bare, unpassivated NiSi(010) (space group No. 62, Pnma setting, b shortest), surface Ni atom (bonded to 3 Si, and to N of the adsorbate; 0.2 Å above the adsorbate-free surface's top heavy atom) beside reacted NF3 (split into N (on Ni and Si) and 3 × F (on Si)), at a coverage of 0.89/nm²
functional: RPBE ΔSCF on r2SCAN+rVV10 geometries
remark: its lab check passed, but had no case like this; the thin slab distorts; the surface is metastable, as it has a lower form; its calibration, in a metal, may not carry over; other products may be lower
core-level Ni 2p3/2 binding energy (from the Fermi level, calibrated to one measured line): 852.58 eV

pristine NiAl(110), surface Ni atom (bonded to H, 6 Al and 4 Ni; 0.2 Å below the adsorbate-free surface's top heavy atom; one of 3 alike) beside reacted trisilylamine (split into H7NSi3 (on Al and Ni) and 2 × H (on Ni)), at a coverage of 1.08/nm²
functional: r2SCAN ΔSCF on r2SCAN+rVV10 geometries
remark: its lab check passed, but had no case like this; other products may be lower
core-level Ni 2p3/2 binding energy (from the Fermi level, calibrated to one measured line): 852.83 eV
core-level Ni 2p3/2 binding-energy shift (relative to the substrate's own line): -0.04 eV
initial-state part of the Ni 2p3/2 shift (relative to the substrate's own line): -0.15 eV
final-state (screening) part of the Ni 2p3/2 shift (relative to the substrate's own line): 0.11 eV